Calculated properties

Q: What does PBEsol+SOC give for Ce2CoRuSi2 (cerium cobalt ruthenium silicide) [P-4m2]?
A: The average DOS within approximately ±0.2 eV of the Fermi level is 1.738 states/eV per atom, the maximum local spin moment is 0.573 μB and the magnitude of the largest atomic orbital magnetic moment is 0.335 μB.

Q: What does DFT (LDA) give for TiMo4 intermetallic [I4/m]?
A: The average DOS within approximately ±0.2 eV of the Fermi level is 0.596 states/eV per atom.

Q: What does r2SCAN+rVV10 give for MnAl6Ge2 [P-62m] (on the lattice of MnAl6Si2)?
A: The average DOS within approximately ±0.2 eV of the Fermi level is 0.268 states/eV per atom.

Q: What does HISS give for Ru3As [Pm-3n] (on the lattice of Fe3As)?
A: The average DOS within approximately ±0.2 eV of the Fermi level is 0.575 states/eV per atom.

Task: estimate the optB88-vdW result for Hf2VIn intermetallic [P4/mmm] (ε_biax = +1% in the (001) plane, all other strains zero).
Answer: average DOS within approximately ±0.2 eV of the Fermi level 1.108 states/eV per atom and Fermi-surface average of vF 2.742 10⁵ m/s

Q: What does rev-vdW-DF2 give for YPt2Ge2 (yttrium platinum germanide) [P4/nmm] (at 3 GPa)?
A: The average DOS within approximately ±0.2 eV of the Fermi level is 0.531 states/eV per atom.

Q: What does r2SCAN+rVV10 give for MgIn2 intermetallic [I4/mmm]?
A: The average DOS within approximately ±0.2 eV of the Fermi level is 0.376 states/eV per atom and the Fermi-surface average of vF is 12.26 10⁵ m/s.

Task: estimate the N12 result for Mo3Co3Cu intermetallic [R3m].
Answer: average DOS within approximately ±0.2 eV of the Fermi level 1.123 states/eV per atom, spin polarisation near the Fermi level -4.63 % and maximum local spin moment 0.729 μB